Simulation summary

At the GGA-PBEsol level, the Pb impurity on the (111) surface of Cu (copper) in Fm-3m, #225 (unreconstructed, with the B step (close-packed, with a triangular microfacet), on the vicinal (332) surface with terraces 11.7 Å wide, one Pb per 7.6 Å of step, with Pb as an adatom on the terrace, in an fcc hollow) (remark: not checked against measurements; on a coarse k-mesh) shows a site energy referenced to the most favourable on-terrace adatom site of 0.02 eV.